DFT results

Formula  System  Method  Remark  log10 of the first-order rate constant for reaction of the adsorbed species, in s⁻¹, at 250 °C
a-SiO2 in the dried state (surface concentration of free OH: 1.4/nm²) with Si sites that are strained and exposed  reaction O-H* + AsH3 → O-AsH2* + H2, 1.45 nm² surface unit cell, gas-phase pressure of 10 Pa  transition-state theory on rev-vdW-DF2//r²SCAN+rVV10  this method missed its lab check on sticking probabilities; one patch of a glass that a learned potential made; the slab has a lower form; with estimated vibrations  -9.4
a-Si3N4 with 4.3 NH2/nm² and 4.3 NH/nm²  reaction N-H* + HfCp(NMe2)3 → N-Hf(C5H5)(NMe2)2* + HNMe2 (HfCp(NMe2)3 = (cyclopentadienyl)tris(dimethylamido)hafnium) at a full inhibitor layer of butyltrihydroxysilane (bound by Si(nBu)(OH)3 + NH2* → SiC4H11O3* + NH3; 3.4 per nm²), 1.16 nm² surface unit cell, gas-phase pressure of 10 Pa  transition-state theory on optB88-vdW//r²SCAN+rVV10  not checked against measurements; from a constrained structure, not a true saddle; its edge-sharing tetrahedra may be unusually reactive; one patch of a glass that a learned potential made; the slab has a lower form; with estimated vibrations  -56.7
amorphous Al2O3 with 7.2 OH/nm²  reaction O-H* + Mo(MeCp)(CO)2(NO) → O-Mo(CO)2(NO)* + MeCpH (Mo(MeCp)(CO)2(NO) = dicarbonyl(methylcyclopentadienyl)(nitrosyl)molybdenum) at a full inhibitor layer of bis(dimethylamino)dimethylsilane (bound by SiMe2(NMe2)2 + H* → SiC4H12N* + C2H7N; 1.8 per nm²), less one molecule per cell,, 1.11 nm² surface unit cell, gas-phase pressure of 10 Pa  transition-state theory on optB88-vdW//r²SCAN+rVV10  not checked against measurements; one patch of a glass that a learned potential made; the slab has a lower form; with estimated vibrations  -0.7